First-principles data

With r²SCAN+SOC, we obtain for Rb2SiF2Cl4 (C2/m, no. 12) (remark: doubtful) a hole effective mass (harmonic mean over directions) of 1.661 m0.
Calculations on ordered Sc0.25In0.25Al0.5N (P2/m, no. 10) with mBJ (remark: doubtful) yield a hole effective mass (harmonic mean over directions) of 0.643 m0.
Calculations on HgPbNa2Cl6 (R3, no. 146) with DFT (r2SCAN) yield a hole effective mass (harmonic mean over directions) of 1.431 m0 and an ω_max(Γ) of the simulation cell of 239.7 cm^-1.
Calculations on RuNO2F6 (Cmmm, no. 65) with r²SCAN+D3(BJ) (remark: doubtful) yield a hole effective mass (harmonic mean over directions) of 5.473 m0.